Simulation summary

formula; symmetry; functional; shear modulus of elasticity [GPa]; Young's modulus [GPa]; Poisson coefficient; density [g/cm³]; K [GPa]; universal anisotropy factor AU
YRhPdGe2; I-4m2; r²SCAN; 46.4; 125; 0.34; 8.32; 131; 0.35
Y3Cu6Sn5; Immm; r²SCAN; 52.4; 133; 0.26; 7.64; 93.5; 0.17
La2RuZn4; P4/nmm; r²SCAN; 38.7; 101; 0.30; 7.63; 84.5; 0.19
In4As3Te; I-42m; r²SCAN+rVV10; 9.3; 26.0; 0.41; 5.43; 46.4; 0.02
CuMgO2; I41/amd; r²SCAN; 91.6; 229; 0.25; 5.22; 130; 1.3
BaSiP2; C2/c; r²SCAN+rVV10; 34.1; 86.1; 0.26; 3.85; 59.9; 0.28
BaSi6; Im-3m; r²SCAN; 14.8; 41.8; 0.41; 3.31; 77.1; 6.6
SrCa2F7; C2/m; r²SCAN; 27.6; 73.3; 0.33; 3.40; 71.0; 1.3